Within PBEsol on HSE06 bands + spin-orbit coupling, TaIrGe (space group F-43m, cubic) (+0.8% isotropic strain within the (110) plane) (remark: doubtful: the result may have an error that comes from the set-up or the analysis) is found to have an electron mobility at 300 K (in the strained plane, on average) of 509.4 cm²/(V s) and an electron mobility at 300 K (normal to the strained plane) of 513.2 cm²/(V s).